[r2SCAN on HSE06 geometries] monoclinic hafnium dioxide (space group P2_1/c, no. 14), hafnium vacancy, charge +1, spin 1/2, about C1 symmetry, nucleus: Hf with 7 O at 2.01 to 2.36 Å, 2.1 Å from the atom with the most spin (remark: a lower, rearranged state exists; the state is in doubt): net spin on the atom (in its Voronoi cell) = -0.013 electrons
[PBEsol on HSE06 geometries] diamond cubic Si (space group Fd-3m), Au on Si's site next to interstitial F, charge 0, spin 1, about Cs symmetry, nucleus: Si with 4 Si at 2.35 to 2.37 Å, 3.83 Å from the atom with the most spin, mean of 2 alike (remark: the ground state is unsure): net spin on the atom (in its Voronoi cell) = 0.011 electrons
[DD-PBE0 on HSE06 geometries] 4H-carborundum, silicon vacancy, 4H polytype, charge -1, spin 3/2, on the hexagonal site of Si, about C3v symmetry, nucleus: Si with 4 C at 1.83 to 1.91 Å, 1.83 Å from the atom with the most spin, mean of 9 alike: net spin on the atom (in its Voronoi cell) = 0.010 electrons
[r2SCAN on HSE06 geometries] β-trisilicon tetranitride (space group P6_3/m, no. 176), germanium substituting for silicon, charge -1, spin 1/2, about Cs symmetry, nucleus: Si with 4 N at 1.70 to 1.75 Å, 3.15 Å from the atom with the most spin (remark: this charge is never the stable one): net spin on the atom (in its Voronoi cell) = 0.009 electrons
[r2SCAN on HSE06 geometries] alpha-quartz silicon dioxide (space group P3_221, no. 154), pair made of boron substituting for silicon and magnesium substituting for silicon, charge 0, spin 1/2, about C1 symmetry, nucleus: Si with 4 O at 1.59 to 1.72 Å, 2.43 Å from the atom with the most spin: net spin on the atom (in its Voronoi cell) = 0.002 electrons